Calculated properties

PBEsol ΔSCF on r2SCAN+rVV10 geometries gives a surface Cu atom (bonded to 11 Cu, and to Al of the adsorbate; 2.0 Å below the adsorbate-free surface's top heavy atom; one of 3 alike) beside the adsorbed product of the step AlMe* → Al* + Me* (earlier: AlMe3 monomer dissociates at its bond to Me, then the fragment gives Me to the face) on clean Cu(111) (at a coverage of 1.14/nm²) (remark: its lab check passed, but had no case like this; the product may have lower forms) a Cu 2p3/2 core-level binding energy (CLBE, Fermi-level reference, aligned to one measured peak) of 932.91 eV and a Cu 2p3/2 binding energy shift relative to the substrate peak of 0.10 eV.